Simulation summary

Crystal & Method & Remark & E$_a$ from the adsorbed reactant [eV] \\
\hline
dissociation of adsorbed CO$_2$ into adsorbed CO and O on Ru(0001) & RPBE//rev-vdW-DF2 & the reactant is unbound in this method, so this means little & 0.18 \\